DFT results

Crystal	Symmetry	System	Theory	Lattice constant a [Å]	Lattice constant c [Å]	Density [g/cm³]	Mean distance to the nearest neighbour [Å]	Shortest distance from Zr to its first shell of neighbours [Å]	Longest distance from Zr to its first shell of neighbours [Å]
tetragonal HfZrGe$_{2}$O$_{8}$	I-4	+1% biaxial strain in the (001) plane	DFT (PBE)	4.948	10.56	6.976	1.863	2.169	2.287